Simulation summary

At the rev-vdW-DF2 level, an ordered monolayer of the alkene C14H12 (Si-H* + R-CH=CH2 → Si-CH2CH2R*, R = biphenyl-4-yl) on 2×1 reconstruction of Si(100) with one H at each end of every dimer (molecules packed at 3.38 per nm², 2 to a cell) (remark: not checked against measurements) shows a monolayer formation energy per molecule from the uncoated substrate and the vapor (negative values favorable) of -1.94 eV and an area-normalized reaction energy with respect to the uncoated substrate and the vapor (negative values favorable) of -6.6 eV/nm². At the optB88-vdW on rev-vdW-DF2 geometries level, an ordered monolayer of the thiol C11H24OS (R-SH → RS* + ½ H2, R = 11-hydroxyundecyl) on clean Cu(111) single-crystal surface (molecules packed at 4.55 per nm², 1 to a cell) (remark: not checked against measurements; without the metal adatoms that real thiolates bind) shows a monolayer formation energy per molecule from the uncoated substrate and the vapor (negative values favorable) of -2.45 eV.